A vanadium substitutional on Li in trigonal LN was studied in r2SCAN meta-GGA (remark: this charge state isn't settled), where its V local moment for q = +3 (PAW sphere) equals 0.96 μ_B, its V local moment for q = +2 (PAW sphere) equals 1.74 μ_B and its V local moment for q = +1 (PAW sphere) equals 2.22 μ_B.
A vanadium substitutional on Al in alpha-aluminium fluoride was studied in r2SCAN meta-GGA, where its V local moment for q = -1 (PAW sphere) equals 2.71 μ_B.